{"compound": "Fe₅Co₃B₈", "space_group": "Pm, no. 6", "system": "neutral boron vacancy (site 6 of 8), cell size N_atoms = 32", "method": "r²SCAN+rVV10", "density of states within about 0.4 eV of the Fermi energy [states/eV per atom]": 0.546, "spin polarization near the Fermi level [%]": -33.30, "total spin moment per cell [μ_B]": 17.52, "largest atomic spin magnetic moment [μ_B]": 2.183}
{"compound": "Ni₄PdAl₃", "space_group": "P4/mmm, no. 123", "method": "PBEsol+DMFT", "largest long-lived d-shell local moment in the paramagnetic state [μ_B]": 0.052, "largest instantaneous d-shell magnetic moment [μ_B]": 0.958, "mass enhancement m*/m": 1.261}
{"compound": "Au₆CuIn₂ (001) surface", "space_group": "P4₂/mnm, no. 136", "system": "film thickness 4.0 Å", "method": "r2SCAN", "surface energy [J m⁻²]": 0.9}
{"compound": "RbLiPdF6", "space_group": "P312", "method": "PET-MAD-S 1.6 (machine-learned potential)", "bulk modulus K [GPa]": 29}
{"compound": "Hf₂Zr₄PtAu₃Ni₂Al₆", "space_group": "Cm, no. 8", "method": "r²SCAN+rVV10", "density of states within about 0.4 eV of the Fermi energy [states/eV per atom]": 0.450, "E_mix (ref. HfZr₂Pt₂NiAl₃ and HfZr₂Au₂NiAl₃, both Amm2) [meV/atom]": 1.134}
{"compound": "Ga₃SiCP₂N", "space_group": "Pm, no. 6", "method": "r2SCAN", "mean separation ⟨d⟩ between nitrogen and its 4 closest neighbors [Å]": 1.994, "mean separation ⟨d⟩ between phosphorus and its 4 closest neighbors [Å]": 2.301}
{"compound": "SrCaCuSb", "space_group": "I4̄m2, no. 119", "method": "HSE06", "calculated bandgap [eV]": 0.3}
{"compound": "Pd2Al", "space_group": "Pnma", "system": "Au substituting for Al, 1 in 8", "method": "PBEsol", "unit-cell parameter a [Å]": 5.392, "length of lattice vector b [Å]": 4.072, "lattice constant c [Å]": 7.833, "mean dopant–neighbour distance over the 10 closest atoms [Å]": 2.732, "relative change in mean atomic volume [%]": 1.401}
{"compound": "PtZnIn (110) surface", "space_group": "F4̄3m, no. 216", "system": "film thickness 6.5 Å", "method": "PBEsol", "calculated bandgap [eV]": 0.0}
{"compound": "half-Heusler TiNiGe", "space_group": "F-43m", "method": "r²SCAN+rVV10", "atomic volume [Å³ per atom]": 15}
{"compound": "Y₄Ir₃Au", "space_group": "P4/mmm, no. 123", "method": "MS2", "density of states within about 0.4 eV of the Fermi energy [states/eV per atom]": 0.451}
{"compound": "Ru₆IrAg", "space_group": "P4/mmm, no. 123", "method": "optPBE-vdW", "density of states within about 0.4 eV of the Fermi energy [states/eV per atom]": 1.196}